Simulation summary

compound & space group & method & result \\
\hline
InRhCe & P$\bar{6}$2m & r²SCAN & shortest Rh–In bond length 2.75 angstrom; shortest Ce–Rh bond length 3.05 angstrom \\
C13H16O2 & P-1 & r2SCAN+rVV10 & shortest C–H bond length 1.09 angstrom; first-neighbor distance r(C–C) 1.34 angstrom; shortest C–O bond length 1.41 angstrom \\